Calculated properties

When CeCuSi (P6₃/mmc) is calculated with HSE06, the computed VBM–CBM gap is 0.0 eV.
When SiGe₂S₆ (Fdd2) is calculated with GW (G0W0@PBEsol), the computed lowest direct bandgap is 3.937 eV.
When Al3PSb2 (P3m1) (on the lattice of Ga3PSb2) is calculated with PET-OMat-S+D3(BJ) (machine-learned potential) (remark: without LO-TO splitting), the highest phonon wavenumber at q = 0 (without LO–TO splitting) is 433 1/cm.
When Sr₂CuZn (Amm2) (at the lattice parameters of Sr₂IrZn) is calculated with PBEsol, the electron-phonon coupling strength λ is 0.274 and the electron mean free path λ (300 K) is 9.066 nm.
When In₄AlAs₂P₃ (Imm2) is calculated with LDA, the formation energy is -0.3 eV per atom.
In experiments on AlSb (F-43m) at ambient pressure, the band gap is 1.6 eV (300 K). When zinc-blende aluminum antimonide (under 2 GPa pressure) is calculated with DD-RSH-CAM, the computed VBM–CBM gap is 1.7 eV.
We ran PBEsol on Sc₂PdAl₃ (R3̄m) and found that its frequency of the lowest Γ-point optical mode (negative values denote imaginary frequencies) is 122.1 1/cm.
We ran Hartree-Fock+SOC on lithium tetraiodoaluminate (I4̄) (biaxially strained by -1.5% in the (100) plane, cell otherwise fixed) and found that its computed lowest direct bandgap is 10.57 eV.
We ran PBEsol on Al2B4N3P3 (C222) and found that its compression modulus is 186 GPa.
When Ca₃AuAl₃Ge₂ (P6̄2m) is calculated with r2SCAN, the cell volume per atom is 21 Å³/atom.
When Mg4STe3 (Amm2) is calculated with PBEsol, the frequency of the lowest Γ-point optical mode (negative values denote imaginary frequencies) is 37.09 1/cm, the mean clamped-ion dielectric constant is 5.384 and the long-wavelength refractive index n_∞ averaged over polarisation directions is 2.320.
When VCu3 (Fm-3m) is calculated with PBEsol, the compression modulus is 183 GPa.
We ran LDA on Hf2S4BrCl3 (P1) (remark: doubtful: it includes the strain energy of another functional's geometry) and found that its mixing energy relative to HfS₂Br₂ and HfS₂Cl₂ in the P1̄ structure is 2.275 meV/atom.
We ran r2SCAN on Na₂H₂ClF₃ (Pm) and found that its static dielectric constant is 5.
When Cd₄S₃O (P4̄3m) is calculated with PBEsol, the compression modulus is 70 GPa.
When IBrCl₂ (P1̄) is calculated with r²SCAN+D3(BJ), the formation energy is -0.4 eV per atom.